First-principles data

| Compound | Case | Functional | Remark | Result |
|---|---|---|---|---|
| a free-standing (001) film of 8 cation layers cut from polar orthorhombic (Pca21) ZrO2 | polar axis c, with 2 H2O taken up on each face per 27 Å² cell, faces named by its polarization as cut | PBEsol on r²SCAN+rVV10 geometries | not checked against measurements; the film left that phase as it relaxed, and what it became depends on the search | excess energy per surface area (mean of both faces, relative to the crystal and free H2O at 0 K) -0.248 J/m²; energy relative to the bulk monoclinic (P21/c) phase and free H2O at 0 K 0.7 meV per cation |
| Pca2_1 HfO2 (011) slab in vacuum (8 cation layers) | bulk P along [001], H2O surface density of 1 per 37 Å² on each of the two faces | LDA on r²SCAN+rVV10 geometries | not checked against measurements; includes the effect of the field from its faces' net charge | excess energy per surface area (mean of both faces, relative to the crystal and free H2O at 0 K) 1.026 J/m²; energy relative to the bulk monoclinic (P21/c) phase and free H2O at 0 K 345.9 meV per cation |
| a free-standing (011) film of 8 cation layers cut from polar orthorhombic (Pca21) Hf0.5Zr0.5O2 | polar axis c, Hf and Zr in alternate planes, in-plane lattice relaxed, with areas as cut, bare, faces named by its polarization as cut | LDA on r²SCAN+rVV10 geometries | not checked against measurements; the film left that phase as it relaxed, and what it became depends on the search | excess energy per surface area (mean of both faces, relative to the crystal) 1.156 J/m²; energy relative to the bulk monoclinic (P21/c) phase 381.4 meV per cation; vacuum level at the polarization's positive face minus that at its negative face 0.00 eV |